CaYPt4In2 in P-6m2, (11-20) surface, 11.3 Å film; r2SCAN (remark: doubtful); N(E) within ~0.2 eV of EF 0.370 states/eV per atom
SrHfO3 in Cmcm, Cd substituting for Sr (8-fold site), 1 in 8; PBEsol (remark: doubtful: the cell's symmetry or starting geometry may have kept it from a lower structure); mean distance between the dopant and its 8 nearest neighbours 2.638 angstrom; volume change per atom -0.834 %